DFT results

Formula	Space group	System	Functional	Remark	Result
BaInP	-	(100) film, about 8 Å thick (on the ordered crystal's own axes), with Sr for the outermost Ba	HSE06	doubtful	density of states within about 0.2 eV of the Fermi energy 0.227 states/eV per atom
Mg3ZnGa4	#2	neutral magnesium on the gallium site, simulation box of 32 atoms	r²SCAN	-	density of states within about 0.4 eV of the Fermi energy 0.322 states/eV per atom